{"formula": "intermetallic KIr2PtGa4", "sg": "P4/mmm", "xc": "r²SCAN", "magnetic moment per atom [Bohr magnetons per atom]": 0.0}
{"formula": "wulfenite (MoPbO4)", "xc": "r²SCAN", "magnetic moment per atom [Bohr magnetons per atom]": 0.0}
{"formula": "Mn2FeRu5", "sg": "Amm2", "xc": "r²SCAN", "magnetic moment per atom [Bohr magnetons per atom]": 0.1}
{"formula": "V3Ge2Si4", "sg": "C222", "xc": "r²SCAN", "remark": "the magnetic order is undecided", "magnetic moment per atom [Bohr magnetons per atom]": 0.1}
{"formula": "CuPt-ordered In0.5Ga0.5P", "sg": "R3m", "xc": "r²SCAN", "magnetic moment per atom [Bohr magnetons per atom]": 0.0}
{"formula": "Al21NiAcNa2O35", "sg": "P-1", "xc": "r²SCAN", "magnetic moment per atom [Bohr magnetons per atom]": 0.0}
{"formula": "intermetallic Pd2Cu8AgAu13", "sg": "Cmmm", "xc": "r²SCAN", "magnetic moment per atom [Bohr magnetons per atom]": 0.0}
{"formula": "CsPb26Se26Br", "sg": "Fm-3m", "xc": "r²SCAN", "magnetic moment per atom [Bohr magnetons per atom]": 0.0}